DFT results

FeB2, (10-10) film, about 10 Å thick, with Mn for the outermost Fe; PBEsol; average nearest-neighbor distance 1.827 Å; thickness excluding van der Waals radii 7.772 Å; nearest-neighbor distance between a substituted site and the rest of the film 2.014 Å
Ca2Zn3Al(010) surface (Cm, no. 8), 4.5 Å thin film; r2SCAN; average nearest-neighbor distance 2.697 Å; vertical distance between the film's topmost and bottommost nuclei 2.413 Å; separation of the closest pair of atoms 2.487 Å
sodium tetrathiotantalate(100) surface (I-42m, no. 121), 9.2 Å thin film; HSE06; average nearest-neighbor distance 2.411 Å; vertical distance between the film's topmost and bottommost nuclei 9.104 Å; separation of the closest pair of atoms 2.234 Å
Ba2IrAuGe(110) surface (P4/nmm, no. 129), 4.3 Å thin film; PBEsol; average nearest-neighbor distance 2.781 Å; vertical distance between the film's topmost and bottommost nuclei 3.399 Å; separation of the closest pair of atoms 2.350 Å
Mn2Fe3Pd3Ni2 (P4mm), (110) surface, 3.8 Å film; PBEsol (remark: not the ground state); average nearest-neighbor distance 2.479 Å; vertical distance between the film's topmost and bottommost nuclei 2.153 Å; separation of the closest pair of atoms 2.342 Å
MnFe2F8(101) surface (I-42m, no. 121), 13.0 Å thin film; r2SCAN (remark: not the ground state); average nearest-neighbor distance 1.905 Å; vertical distance between the film's topmost and bottommost nuclei 13.67 Å; separation of the closest pair of atoms 1.756 Å
TaPtNiCu(100) surface (I-4m2, no. 119), 3.8 Å thin film; r2SCAN; average nearest-neighbor distance 2.499 Å; vertical distance between the film's topmost and bottommost nuclei 2.401 Å; separation of the closest pair of atoms 2.431 Å
cobalt monosilicide(100) surface (Pnma, no. 62), 7.9 Å thin film; r2SCAN; average nearest-neighbor distance 2.299 Å; vertical distance between the film's topmost and bottommost nuclei 7.263 Å; separation of the closest pair of atoms 2.270 Å
Ca2Ni2Ge, thin film exposing the (100) face, thickness ≈ 9 Å, indices referred to the ordered cell, Ba substituted for the outermost Ca; PBEsol; average nearest-neighbor distance 2.497 Å; thickness excluding van der Waals radii 8.448 Å; nearest-neighbor distance between a substituted site and the rest of the film 2.801 Å
La2Ag2O5(100) surface (C2/m, no. 12), 6.1 Å thin film; r2SCAN; average nearest-neighbor distance 2.155 Å; vertical distance between the film's topmost and bottommost nuclei 4.515 Å; separation of the closest pair of atoms 2.073 Å
Mg8PdAu2(001) surface (Immm, no. 71), 6.2 Å thin film; r2SCAN; average nearest-neighbor distance 2.746 Å; vertical distance between the film's topmost and bottommost nuclei 4.291 Å; separation of the closest pair of atoms 2.650 Å
Ti5Si(100) surface (Cmmm, no. 65), 7.8 Å thin film; r2SCAN; average nearest-neighbor distance 2.665 Å; vertical distance between the film's topmost and bottommost nuclei 5.843 Å; separation of the closest pair of atoms 2.611 Å
KNaTeBr6(11-20) surface (P312, no. 149), 14.7 Å thin film; r2SCAN; average nearest-neighbor distance 2.761 Å; vertical distance between the film's topmost and bottommost nuclei 13.47 Å; separation of the closest pair of atoms 2.514 Å
ScCuIn (P-62m), (10-10) surface, 19.0 Å film; r2SCAN; average nearest-neighbor distance 2.719 Å; vertical distance between the film's topmost and bottommost nuclei 17.64 Å; separation of the closest pair of atoms 2.648 Å
ZrTe, (110) film, about 10 Å thick, with S for the outermost Te; PBEsol; average nearest-neighbor distance 2.745 Å; thickness excluding van der Waals radii 9.179 Å; nearest-neighbor distance between a substituted site and the rest of the film 2.519 Å
B2 SmTl(110) surface, 5.5 Å thin film; PBEsol (remark: doubtful: the cells may differ in a second way, such as a distortion that only some of them made, so their differences needn't come from the stated change); average nearest-neighbor distance 3.313 Å; vertical distance between the film's topmost and bottommost nuclei 2.998 Å; separation of the closest pair of atoms 3.313 Å